First-principles data

r²SCAN gives a neutral nitrogen vacancy (VN) (site 2 of 7) in In$_{8}$N$_{7}$As (Pm, no. 6) (cell size N$_{atoms}$ = 32) a density of states within about 0.4 eV of the Fermi level of 0.123 states/eV per atom. r²SCAN gives Ca$_{2}$Cu$_{4}$AlGe$_{3}$ (P$\bar{4}$m2, no. 115) a density of states within about 0.4 eV of the Fermi level of 0.369 states/eV per atom. HSE06 predicts that lithium replacing silver (LiAg) (next to 11 Ag and 1 As) in Ag$_{8}$As (I4/mmm, no. 139) (sublattice concentration 1/24) has a density of states within about 0.4 eV of the Fermi level of 0.251 states/eV per atom. HSE06 gives zinc replacing tantalum (ZnTa) in tantalum diboride (P$\bar{3}$m1, no. 164) (sublattice concentration 1/18) a density of states within about 0.4 eV of the Fermi level of 0.263 states/eV per atom. HSE06 gives BaNb$_{4}$O$_{6}$ (Cmmm, no. 65) a density of states within about 0.4 eV of the Fermi level of 0.163 states/eV per atom. AM05 gives Ag$_{5}$Cu$_{4}$ (R3, no. 146) a density of states within about 0.4 eV of the Fermi level of 0.289 states/eV per atom. PBEsol gives hafnium replacing indium (HfIn) (site 2 of 3) in Pt$_{3}$In$_{2}$ (P6$_{3}$/mmc, no. 194) (sublattice concentration 1/16) a density of states within about 0.4 eV of the Fermi level of 0.243 states/eV per atom. HSE06 gives germanium replacing indium (GeIn) (8-fold site) in IrIn$_{3}$ (P4$_{2}$/mnm, no. 136) (sublattice concentration 1/24) a density of states within about 0.4 eV of the Fermi level of 0.234 states/eV per atom. HSE06 predicts that a neutral iridium vacancy (VIr) (site 3 of 3) in La$_{4}$Ir$_{3}$Cu (Pmm2, no. 25) (cell size N$_{atoms}$ = 32) has a density of states within about 0.4 eV of the Fermi level of 0.517 states/eV per atom. rev-vdW-DF2 predicts that Zr$_{6}$RuBi$_{2}$ (P31m, no. 157) has a density of states within about 0.4 eV of the Fermi level of 0.950 states/eV per atom. OFR2 predicts that cadmium replacing calcium (CdCa) in CaZnPtGe$_{2}$ (I$\bar{4}$m2, no. 119) (sublattice concentration 1/5) has a density of states within about 0.4 eV of the Fermi level of 0.330 states/eV per atom. v2-sregTM gives neutral palladium on the barium site (PdBa) in BaPd$_{4}$Bi$_{2}$ (P4$_{2}$/mnm, no. 136) (cell size N$_{atoms}$ = 28) a density of states within about 0.4 eV of the Fermi level of 0.580 states/eV per atom. vdW-DF-cx gives SrSc$_{2}$In$_{3}$ (P4/mmm, no. 123) a density of states within about 0.4 eV of the Fermi level of 0.739 states/eV per atom. r²SCAN+SOC gives Au substituting for Pt in SrCaPtAl (R3m) (14.3% Au) a density of states within about 0.4 eV of the Fermi level of 0.730 states/eV per atom. HSE06 predicts that arsenic replacing germanium (AsGe) in Ta$_{3}$GeN (Cmcm, no. 63) (sublattice concentration 1/6) has a density of states within about 0.4 eV of the Fermi level of 0.341 states/eV per atom. r²SCAN+SOC gives LaAu$_{4}$Ag$_{2}$ (I4/mmm, no. 139) a density of states within about 0.4 eV of the Fermi level of 0.456 states/eV per atom. TASK predicts that a neutral barium vacancy (VBa) (site 2 of 2) in Ba$_{3}$YFe$_{2}$O$_{9}$ (P$\bar{3}$m1, no. 164) (cell size N$_{atoms}$ = 30) has a density of states within about 0.4 eV of the Fermi level of 0.317 states/eV per atom, a spin polarisation near the Fermi level of 14.19 %, a net spin moment of the cell of 12.36 μB and a largest spin moment on one atom of 3.006 μB. HISS predicts that iridium replacing indium (IrIn) in D022 Pd$_{3}$In (sublattice concentration 1/8) has a density of states within about 0.4 eV of the Fermi level of 0.332 states/eV per atom. r²SCAN predicts that cadmium replacing silver (CdAg) (site 2 of 2) in CrAu$_{12}$Ag$_{3}$ (P4/mmm, no. 123) (sublattice concentration 1/6) has a density of states within about 0.4 eV of the Fermi level of 0.315 states/eV per atom, a spin polarisation near the Fermi level of 4.30 %, a net spin moment of the cell of 8.871 μB and a largest spin moment on one atom of 3.993 μB. optPBE-vdW predicts that Mn$_{6}$Fe$_{2}$Co$_{3}$Ge (Amm2, no. 38) has a density of states within about 0.4 eV of the Fermi level of 0.934 states/eV per atom, a spin polarisation near the Fermi level of 51.21 % and a largest spin moment on one atom of 2.588 μB. WC predicts that Mg$_{2}$CrRh$_{5}$B$_{2}$ (P4/mbm, no. 127) (remark: not the ground state) has a density of states within about 0.4 eV of the Fermi level of 0.520 states/eV per atom, a spin polarisation near the Fermi level of 45.44 % and a largest spin moment on one atom of 2.169 μB. HSE12s predicts that niobium monoboride (I4$_{1}$/amd, no. 141) has a density of states within about 0.4 eV of the Fermi level of 0.228 states/eV per atom. mBEEF gives MgPrNi$_{4}$ (F$\bar{4}$3m, no. 216) a density of states within about 0.4 eV of the Fermi level of 1.067 states/eV per atom, a spin polarisation near the Fermi level of 65.87 % and a largest spin moment on one atom of 2.053 μB. PBEsol gives Hf$_{15}$Te$_{10}$Br$_{2}$ (Cm, no. 8) (closely spaced impurity pair) a density of states within about 0.4 eV of the Fermi level of 0.505 states/eV per atom. vdW-DF3-opt2 gives Cu substituting for In in InTe (Fm-3m) (1 in 16) a density of states within about 0.4 eV of the Fermi level of 0.413 states/eV per atom. PBEsol gives a sheet of HfVS2Se2 a density of states within about 0.4 eV of the Fermi level of 0.500 states/eV per atom, a spin polarisation near the Fermi level of 62.26 % and a largest spin moment on one atom of 1.027 μB. HSE06 predicts that a neutral lanthanum vacancy (VLa) (next to 6 Pt and 12 Zn) in La$_{2}$Pt$_{5}$Zn$_{5}$ (Pmmm, no. 47) (cell size N$_{atoms}$ = 24) has a density of states within about 0.4 eV of the Fermi level of 0.331 states/eV per atom. LDA gives ordered Hf$_{0.25}$Zr$_{4.75}$Ga$_{3}$O (Amm2, no. 38) a density of states within about 0.4 eV of the Fermi level of 0.631 states/eV per atom. BEEF-vdW gives YRe$_{4}$Si$_{2}$ (P4$_{2}$/mnm, no. 136) a density of states within about 0.4 eV of the Fermi level of 0.483 states/eV per atom. PBEsol gives Nb$_{3}$HfO$_{8}$ (Pmmm, no. 47) a density of states within about 0.4 eV of the Fermi level of 0.455 states/eV per atom. WC predicts that silicon replacing rhodium (SiRh) in NbRh$_{3}$ (Pm$\bar{3}$m, no. 221) (16.7% Si doping) has a density of states within about 0.4 eV of the Fermi level of 0.827 states/eV per atom. HSE06 predicts that Y$_{2}$ZnSn (P$\bar{1}$, no. 2) has a density of states within about 0.4 eV of the Fermi level of 0.674 states/eV per atom.